Simulation summary

## Cu2ZnSiSe2S2 in C2
DFT (r2SCAN) results
largest Pockels coefficient: 1.33 pm/V
largest n3r: 27.8 pm/V
largest n3r over the permittivity along the field: 2.77 pm/V

## Sr4Al6O12Te sodalite
DFT (r2SCAN) results
largest Pockels coefficient: 0.31 pm/V
largest n3r: 1.56 pm/V
largest n3r over the permittivity along the field: 0.18 pm/V
refractive index: 1.708

## Zr2TiPt4Sb4 in No. 121
DFT (r2SCAN) results
largest Pockels coefficient: 1.31 pm/V
largest n3r: 88.8 pm/V
largest n3r over the permittivity along the field: 4.51 pm/V

## CdZnTeSe in No. 24
r2SCAN and r2SCAN+rVV10 results
largest Pockels coefficient: 4.18 pm/V
largest n3r: 80.7 pm/V
largest n3r over the permittivity along the field: 7.80 pm/V